DFT results

Task: estimate the PET-OMat-S (machine-learned potential) result for Zn2SSe (P-4m2) (-0.75% biaxial strain in the (110) plane).
Answer: strain energy 0.639 meV/atom and mean in-plane normal stress in the tension-positive convention -0.628 GPa

Task: estimate the SevenNet-l3i5+D3(BJ) (machine-learned potential) result for ordered CuIn0.5Ga0.5O2 (P-6m2, No. 187) (-0.75% uniaxial strain along [0001]).
Answer: strain energy 0.714 meV/atom and uniaxial normal stress (compression negative) -2.440 GPa

Task: estimate the MACE-MPA-0 (machine-learned potential) result for cubic nickel chromite (-2.25% uniaxial strain along [001], other dimensions held).
Answer: strain energy 4.999 meV/atom and uniaxial normal stress (compression negative) -6.632 GPa

Task: estimate the rigid-ion Morse (force field) result for anatase-type SnO2 (I41/amd) (+3% uniaxial strain along [001], other dimensions held).
Answer: strain energy 7.229 meV/atom and uniaxial normal stress (compression negative) 5.711 GPa

Q: What does SevenNet-0 (machine-learned potential) give for wurtzite indium antimonide (P63mc, No. 186) (+1.6% uniaxial strain along [1-100])?
A: The strain energy is 1.036 meV/atom and the uniaxial normal stress (compression negative) is 0.568 GPa.

Q: What does PET-OMat-S (machine-learned potential) give for ordered Cs2Hf0.5Zr0.5I6 (R-3m, No. 166) (+1% biaxial strain in the (10-10) plane)?
A: The strain energy is 0.423 meV/atom and the mean in-plane normal stress in the tension-positive convention is 0.135 GPa.

Q: What does MACE-MPA-0 (machine-learned potential) give for ordered Zr0.75Ti0.25O2 (C222, No. 21) (-2.25% biaxial strain in the (100) plane, other dimensions held)?
A: The strain energy is 15.82 meV/atom and the mean in-plane normal stress in the tension-positive convention is -8.343 GPa.

Task: estimate the MACE-MPA-0 (machine-learned potential) result for Fe3NiB2 (Fmm2, No. 42) (-2% uniaxial strain along [001]).
Answer: strain energy 4.074 meV/atom and uniaxial normal stress (compression negative) -7.346 GPa

Task: estimate the PET-MAD-S 1.6 (machine-learned potential) result for rutile ruthenium dioxide (+2.4% biaxial strain in the (001) plane, other dimensions held).
Answer: strain energy 17.78 meV/atom and mean in-plane normal stress in the tension-positive convention 10.79 GPa

Task: estimate the r2SCAN result for tungsten dinitride (WN2) (Fd-3m, No. 227) (+4.5% uniaxial strain along [001]).
Answer: strain energy 9.946 meV/atom and uniaxial normal stress (compression negative) 2.918 GPa

Q: What does rigid-ion Morse (force field) give for Mg2TiSiO6 (R3) (+1.2% uniaxial strain along [11-20])?
A: The strain energy is 1.155 meV/atom and the uniaxial normal stress (compression negative) is 3.232 GPa.

Q: What does PBE give for a freestanding sheet of HfSeTe (+3% biaxial strain in its plane)?
A: The strain energy is 13.73 meV/atom and the average in-plane stress σ_2D (+ tensile, − compressive) is 1.751 N/m.

Task: estimate the PET-MAD-S 1.6 (machine-learned potential) result for hcp Ru (P63/mmc) (+0.75% biaxial strain in the (0001) plane).
Answer: strain energy 2.562 meV/atom and mean in-plane normal stress in the tension-positive convention 3.979 GPa

Q: What does PBE give for BaCa2PAs (P4mm, No. 99) (+0.8% biaxial strain in the (100) plane)?
A: The strain energy is 0.786 meV/atom and the mean in-plane normal stress in the tension-positive convention is 0.459 GPa.

Q: What does PET-MAD-S 1.6 (machine-learned potential) give for ordered Sn0.25Si0.25Ge0.5 (I-42d, No. 122) (-3% biaxial strain in the (001) plane)?
A: The strain energy is 14.93 meV/atom and the mean in-plane normal stress in the tension-positive convention is -3.360 GPa.

Task: estimate the PET-OMat-S (machine-learned potential) result for ordered Hf0.5Zr0.5Ni3 (P-6m2, No. 187) (-1.5% biaxial strain in the (10-10) plane).
Answer: strain energy 5.650 meV/atom and mean in-plane normal stress in the tension-positive convention -4.787 GPa

Task: estimate the PET-OMAD-S (machine-learned potential) result for ordered Rb0.5K0.5H2N (Pm, No. 6) (+0.75% uniaxial strain along [100]).
Answer: strain energy 0.057 meV/atom and uniaxial normal stress (compression negative) 0.173 GPa

Q: What does MACE-MPA-0 (machine-learned potential) give for Ag2CuO3 (C2/c, No. 15) (+4.5% uniaxial strain along [100], other dimensions held)?
A: The strain energy is 14.55 meV/atom and the uniaxial normal stress (compression negative) is 7.469 GPa.

Q: What does PET-MAD-S 1.6 (machine-learned potential) give for 18H-SiC (P3m1) (+2% biaxial strain in the (11-20) plane)?
A: The strain energy is 12.77 meV/atom and the mean in-plane normal stress in the tension-positive convention is 9.653 GPa.

Q: What does PBEsol give for Sr2Hf2SiCl5 (Immm) (-0.5% biaxial strain in the (010) plane)?
A: The strain energy is 0.543 meV/atom and the mean in-plane normal stress in the tension-positive convention is -0.438 GPa.

Task: estimate the LDA result for rubidium dichromate (Rb2Cr2O7) (C2/c, No. 15) (+1.5% uniaxial strain along [010]).
Answer: strain energy 0.248 meV/atom and uniaxial normal stress (compression negative) 0.579 GPa

Q: What does bond-order (force field) give for zinc telluride (ZnTe) (+1.6% uniaxial strain along [001], other dimensions held)?
A: The strain energy is 1.651 meV/atom and the uniaxial normal stress (compression negative) is 1.185 GPa.

Q: What does PET-OMAD-S (machine-learned potential) give for Na3HF2 (C2/m, No. 12) (+1.6% uniaxial strain along [100], other dimensions held)?
A: The strain energy is 0.724 meV/atom and the uniaxial normal stress (compression negative) is 1.107 GPa.

Task: estimate the MACE-MPA-0 (machine-learned potential) result for Cd7Sn (P4/mmm, No. 123) (+3% shear strain between [001] and [100]).
Answer: strain energy -0.166 meV/atom and shear stress σ_s -0.073 GPa